Within DFT (r2SCAN), Pd4Cu2Ga (P1, #1) is found to have a resistivity times mean free path along worst axis of 15.7 ×10⁻¹⁶ Ω m². Within DFT (r2SCAN), Ba2In3Sn (Cm, #8) is found to have a mean Bader charge (Ba) of 1.18 e, a mean Bader charge (In) of -0.49 e and a mean Bader charge (Sn) of -0.89 e. Within DFT (r2SCAN), SiS2 (Pna2_1, #33) is found to have a bulk modulus of 29 GPa. Within r²SCAN+rVV10, Ba4O3 (R-3m, #166) is found to have an interband ε2 (0.5 eV) of 25, an interband ε2 (0.75 eV) of 14, an interband ε2 (1 eV) of 5.2, an interband ε2 (1.25 eV) of 2.5, an interband ε2 (1.5 eV) of 1.4 and an interband ε2 (2 eV) of 1.6. Ba3In (P6_3/mmc, #194) was studied in DFT (r2SCAN), where its unscreened plasma energy of free electrons equals 1.82 eV, its least unscreened plasma energy over polarisations equals 1.44 eV, its lowest plasmon equals 8.16 eV, its plasmonic quality −ε1/ε2 at 633 nm equals 0.17, its sunlight absorbed by an opaque piece equals 48 % and its daylight through a 10 nm film equals 38 %. Cu4CrS4 (I-42m) was studied in DFT (r2SCAN), where its magnetic moment equals 0.22 μB per atom. Within r²SCAN+rVV10, RbCeRhS3 (P2_1/m, #11) is found to have a volume of 26.5 Å³ per atom. Sr2Zn2O2TeSe (P3m1) was studied in DFT (r2SCAN), where its mean Bader charge (Sr) equals 1.57 e, its mean Bader charge (Zn) equals 0.85 e, its mean Bader charge (O) equals -1.42 e, its mean Bader charge (Te) equals -0.91 e and its mean Bader charge (Se) equals -1.09 e. Ni4RhPt5 (P4/mmm) was studied in DFT (r2SCAN), where its formation energy equals -0.11 eV per atom. Within r²SCAN+rVV10, Ba3ThSe7 (Imm2, #44) is found to have an electron effective mass of 0.40 electron masses. La2PH3 (P-3m1) was studied in DFT (r2SCAN), where its calculated band gap equals 1.31 eV. Within DFT (r2SCAN), Sc2IrZn (Fm-3m, #225) is found to have an interband ε2 (3 eV) of 11 and an interband ε2 (5 eV) of 11. Within DFT (r2SCAN), Pt7Al3 (C2/m, #12) is found to have a mean Bader charge (Pt) of -0.95 e and a mean Bader charge (Al) of 2.22 e. Within DFT (r2SCAN), Sc6FeSb2 (P-62m, #189) is found to have a states at the Fermi level per eV per atom of its element (Sc 3d) of 0.78, a states at the Fermi level per eV per atom of its element (Fe 3d) of 0.26, a states at the Fermi level per eV per atom of its element (Sb 5s) of 0.008 and a states at the Fermi level per eV per atom of its element (Sb 5p) of 0.084. Within r²SCAN+rVV10, Cs2Ag2Br5 (P4/mmm, #123) is found to have a states at the Fermi level per eV per atom of its element (Ag 4d) of 0.30 and a states at the Fermi level per eV per atom of its element (Br 4p) of 0.27. C15H16N2O2 (P-1) was studied in r²SCAN+rVV10, where its electron density of states mass equals 15 m_e, its effective density of conduction states at 300 K equals 1.4e+21 per cm³, its distance to the next conduction band equals 0.43 eV, its hole mass equals 20 m_e, its hole density of states mass equals 12 m_e and its effective density of valence states at 300 K equals 1e+21 per cm³. Within DFT (r2SCAN), Ta3AlC2 (P6_3/mmc, #194) is found to have a states at the Fermi level per eV per atom of its element (Ta 5d) of 0.12, a states at the Fermi level per eV per atom of its element (Al 3p) of 0.020 and a states at the Fermi level per eV per atom of its element (C 2p) of 0.016. Within DFT (r2SCAN), Sc2OSe2 (Ibam) is found to have an energy above hull of 118 meV/atom, a cohesive energy of 5.67 eV/atom and a density of 4.82 g/cm³. Within DFT (r2SCAN), YAg2Si2 (I4/mmm, #139) is found to have an absorption of a small sphere in water (400 to 700 nm) of 16 μm²/μm³ and an absorption of a small sphere in water (700 to 1350 nm) of 7.1 μm²/μm³. CaY4S6 (Cmcm) was studied in DFT (r2SCAN), where its wavelength (dip in reflectance) equals 520 nm and its reflectance (dip in reflectance) equals 7 %. UFeB4 (Pbam, #55) was studied in DFT (r2SCAN), where its shear modulus equals 195 GPa, its Young's modulus equals 454 GPa, its Poisson ratio equals 0.17, its density equals 9.75 g/cm³, its hydrostatic bulk modulus equals 224 GPa and its universal anisotropy index equals 0.18. Bi2CuF12 (P-1) was studied in r²SCAN+rVV10, where its gap slope with pressure equals -29.1 meV/GPa, its calculated gap slope with log volume equals 0.82 eV, its calculated least direct gap slope with log volume equals 0.84 eV, its log moment slope with log volume equals -0.14 and its hydrostatic bulk modulus equals 28.3 GPa. Ru2Ir (C2/m, #12) was studied in DFT (r2SCAN), where its unscreened plasma energy of free electrons equals 8.06 eV, its least unscreened plasma energy over polarisations equals 7.34 eV, its lowest plasmon equals 9.90 eV, its sunlight absorbed by an opaque piece equals 28 %, its daylight through a 10 nm film equals 6 % and its width of hyperbolic range equals 0.00 eV. Within r²SCAN+U, RbTl2PuF6 (P2_1/c, #14) is found to have a magnetisation of 0.27 T. YSc3Pd8Sn4 (R-3m, #166) was studied in DFT (r2SCAN), where its wavelength (dip in reflectance) equals 460 nm and its reflectance (dip in reflectance) equals 33 %. V5Mo4Rh (P4/mmm) was studied in DFT (r2SCAN), where its mean Bader charge (V) equals 0.74 e, its mean Bader charge (Mo) equals -0.63 e and its mean Bader charge (Rh) equals -1.20 e. Within hybrid DFT (HSE06), PbSnSe2 (P4/mmm, #123) is found to have a calculated band gap of 0.00 eV. C5H9N3O2 (P2_1/c, #14) was studied in hybrid DFT (HSE06), where its calculated least direct gap equals 5.69 eV and its calculated band gap with spin-orbit coupling equals 5.65 eV. Within DFT (r2SCAN), Sr2Rh4SnGe3 (P-4m2, #115) is found to have a states at the Fermi level per eV per atom of its element (Sr 4d) of 0.38, a states at the Fermi level per eV per atom of its element (Rh 4d) of 0.44, a states at the Fermi level per eV per atom of its element (Sn 5s) of 0.046, a states at the Fermi level per eV per atom of its element (Sn 5p) of 0.47, a states at the Fermi level per eV per atom of its element (Ge 4s) of 0.035 and a states at the Fermi level per eV per atom of its element (Ge 4p) of 0.39. NaLiTcO4 (Cmcm, #63) was studied in r²SCAN shifted to the HSE06 gap, where its calculated onset above band gap equals 0.55 eV, its onset of direct absorption at 10 per μm equals 2.99 eV, its direct absorption at 589 nm equals 0.46 per μm and its efficiency of an ideal solar cell 0.5 μm thick by direct absorption equals 5.2 %. Within DFT (r2SCAN), TaPt3Al2 (P4/mmm, #123) is found to have an interband ε2 (0.5 eV) of 44, an interband ε2 (0.75 eV) of 41, an interband ε2 (1 eV) of 32, an interband ε2 (1.25 eV) of 26, an interband ε2 (1.5 eV) of 23 and an interband ε2 (2 eV) of 14. Within DFT (r2SCAN), CaCF (C2/m, #12) is found to have a field gradient Vzz (Ca) of -1.18 ×10²¹ V/m², a field gradient's asymmetry (Ca) of 0.29, a quadrupole coupling size (Ca) of 1.17 MHz, a highest NQR line (Ca) of 0.247 MHz, a field gradient Vzz (C) of -6.85 ×10²¹ V/m² and a field gradient's asymmetry (C) of 0.03.